| Formula | Symmetry | Method | Spin moment at the Cr site [μB] | measured |
|---|---|---|---|---|
| ZnCr₂Se₄ | Fd3̄m, no. 227 | optB86b-vdW | 2.82 | ordered moment = 3 μB (for Cr, 4.2 K) |